Calculated properties

According to LDA on r²SCAN+rVV10 geometries, a free-standing (-111) film of 6 cation layers cut from monoclinic (P21/c) HfO2 (bare, doped with 2 Dy for Hf and 1 O vacancy per 44 Å² cell, dopants in the second cation layer) (remark: not checked against measurements) has a solution energy (taking up bixbyite Dy2O3 and giving off monoclinic HfO2) of 0.336 eV per Dy and a change in vacuum-level offset upon doping (face nearer the dopants minus far face) of -0.07 eV.
At the rev-vdW-DF2 with spin-orbit coupling level, 4-layer WSe2 with AbA BcB CbC AcA stacking (stacking notation starts at the bottom, capitals mark anions) (remark: not checked against measurements) shows an E_VBM(Γ) − E_vac (top side) of -5.006 eV, a share of the VBM partial charge density in layer 1 from the bottom of 9 %, a share of the VBM partial charge density in layer 2 from the bottom of 41 %, a share of the VBM partial charge density in layer 3 from the bottom of 41 %, a share of the VBM partial charge density in layer 4 from the bottom of 9 % and a conduction-band minimum (CBM) located 0.56 of the way from Γ to K, measured from the upper-surface vacuum level of -4.022 eV.
At the r²SCAN+rVV10 level, La-doped wurtzite GaN with La on 33.3% of cation sites ((0001) film, -1% biaxial strain, one Ga32La16N48 SQS, single-domain) (remark: not checked against measurements) shows a stiffness tensor element c11 of 181 GPa, a stiffness tensor element c12 of 107 GPa, a stiffness tensor element c13 of 101 GPa, a stiffness tensor element c33 of 222 GPa and a stiffness tensor element c44 of 34 GPa.
According to optB88-vdW//rev-vdW-DF2, the surface reaction RuH(PF3)2_ads → RuH(PF3)_ads + PF3_ads on RuAl(100), Al termination (remark: the same calculation in rev-vdW-DF2 missed its lab check; only an estimate, as no saddle converged) has an activation energy from the adsorbed reactant of 1.94 eV.
At the PBEsol (partly with r²SCAN force constants) + T-matrix and Boltzmann transport level, tantalum substituting for gallium in rhombohedral GaInO4Zn (R3m, rhombohedral) (ordered structure, +2 charge state, defect concentration 1×10²⁰ cm⁻³, electron-phonon scattering neglected) (remark: the same calculation in r2SCAN missed its lab check on dopants that give free carriers; the defect's scattering is probably a little low; the real, disordered material conducts heat much less well) shows a κL (⊥ c, 300 K) of 20.2 W/(m K) and a phonon thermal conductivity parallel to the c-axis at T = 300 K of 16.0 W/(m K).
At the HSE06 on r²SCAN geometries level, an O atom (neighbours In at 2.09 Å (which has 4 O), In at 2.11 Å (5 O), Zn at 2.16 Å (4 O), In at 2.25 Å (6 O); 3.73 Å from the defect) at an O vacancy holding one H (charge 0; as H on metal; the missing O was bonded to 1 In and 2 Zn; nearest metals Zn at 1.8 Å, Zn at 1.8 Å, In at 2.6 Å, Ga at 3.3 Å and Ga at 3.7 Å) in non-crystalline In–Ga–Zn oxide with [In]:[Ga]:[Zn] = 1:2:1 (remark: not checked against measurements; a learned potential made the glass; this form is never the stable one in HSE06) shows a ¹⁷O Fermi contact term of -64.2 MHz, a ¹⁷O HFC tensor principal value of least magnitude of -51.0 MHz, an intermediate-magnitude principal component of the oxygen-17 hyperfine interaction of -51.3 MHz and a largest-magnitude ¹⁷O A-tensor principal component of -90.2 MHz.
At the PBEsol on r²SCAN+rVV10 geometries level, a substrate-free Hf0.5Zr0.5O2 film with a thickness of 8 cation layers, cut parallel to the (011) plane of the polar Pca21 crystal (polar axis c, Hf and Zr in alternate planes, at +1.5% biaxial strain, with 1 × (OH⁻ added on the positive face and H⁺ added on the negative face) per 39 Å² cell) (remark: not checked against measurements; sensitive to the arrangement of H) shows an E_vac at the face with positive polarisation charge referenced to E_vac at the face with negative polarisation charge of 1.29 eV.
At the RPBE//r²SCAN+rVV10 level, the ligand transfer F* + GeCl4 → Cl* + GeFCl3, which hands Cl to a top Hf atom (originally bonded to 6 F) on (100) facet of HfF4 (surface unit cell of 1.52 nm²) (remark: not checked against measurements) shows a pre-reaction adsorption energy, negative for a bound state of 0.62 eV, a reaction energy from the separated reactants to the separated products of 0.45 eV, a reaction energy before product desorption, relative to the separated reactants of 1.14 eV and an energy to desorb the gaseous product of -0.69 eV.
According to DFT (LDA), Ruddlesden-Popper-type Ca2HfO4 ((001)-oriented film, -2% in-plane biaxial strain, Pbca phase, ideal RP cell axes, a ≤ b) (remark: the same calculation in r2SCAN+rVV10 missed its lab check; r2SCAN+rVV10 missed a lab check of how strain shifts anatase's soft mode) has a soft-mode wavenumber along a of 81 1/cm, a soft-mode frequency (E ∥ b) of 81 1/cm, a c-axis soft-mode frequency of 198 1/cm, a ratio of the soft-mode dielectric strength to the ionic permittivity along a of 0.19, a relative contribution of the soft mode to the lattice dielectric constant along b of 0.19 and a soft-mode dielectric strength normalised to the sum over all polar phonons (E ∥ c) of 0.40.
At the PBEsol on HSE06 geometries level, an arsenic substitutional paired with a nitrogen interstitial in diamond cubic Si (charge +1, spin 1/2, about C1 symmetry, nucleus: Si with 1 N at 1.74 Å, 2 Si at 2.33 to 2.46 Å and 1 As at 2.40 Å, 2.98 Å from the atom with the most spin) (remark: this charge is never the stable one) shows a net unpaired spin inside the atomic Voronoi polyhedron of 0.018 electrons.
At the r²SCAN+rVV10 level, a shorted capacitor of polar (Pca21) ZrO2 (001) between Rh(111) electrodes (8 cation planes thick, fcc Rh strained to fit the film, abrupt single-domain model, polarization counted from cubic fluorite) (remark: not checked against measurements) shows a lower principal epitaxial strain of the electrode on the film (tensile positive) of -5.0 % and a principal strain ε_max of the electrode constrained to the film lattice (negative if compressive) of 3.8 %.
At the PBE0-D3(BJ)//ωB97X-D3(BJ) level, the gas-phase electron-impact dissociative ionization C2H4 + e⁻ → H⁺ + C2H3 + 2e⁻ (parent molecule: ethylene) shows a thermochemical threshold at 0 K of 18.19 eV.